* HF2⁻ attack on Si(OSiH3)(SiH3)2–H (molecular model of native silicon oxide) in water with rupture of the Si–H bond, with 3 extra explicit water molecules and 1 M etchant, via an associative route: r2SCAN-D4/SMD//B3LYP-D4 (remark: this method missed its lab check) Gibbs free energy of the reactant complex relative to the separated reactants at 25 °C 32.3 kJ mol⁻¹, Gibbs free energy change for forming the intermediate adduct from the separated reactants at 25 °C 31.0 kJ mol⁻¹, Gibbs energy of the second transition state relative to the separated reactants (Si-F forms, Si-H breaks and H transfer, 25 °C) 52.7 kJ/mol, Gibbs free energy change from the separated reactants to the product complex at 25 °C -71.2 kJ mol⁻¹
* In–N hydrolysis (cluster: In(OH)F(H2O)-NHIn(OH)2(H2O), model for: InN, reagent and solvent: water), extra explicit H2O: 3, medium: pure water, reaction: hydrolysis: PBE0-D3(BJ)/SMD//B3LYP-D4 (remark: this method missed its lab check; the change with temperature is unreliable; the metal has fewer neighbors than in many solids, so may react far more easily than its film; the metal may hold too few waters; ωB97M-V's barriers on metals are below measured ones; forms with a further bridge, which can be much lower, were left out) log10 of the reaction rate per bond in 1/s from the Eyring equation for pure water at 80 °C 3.4, log10 of the reaction rate per bond in 1/s from the Eyring equation for pure water at 160 °C 5.2